Calculated properties

crystal	space group	case	theory	mean outward NN displacement Δr around the defect [Å]	largest displacement of a host atom [Å]
Zr2Hf2N3	R3m, rhombohedral	neutral point defect V_N (next to 6 Zr), 28-atom host supercell	PBE	0.042	0.058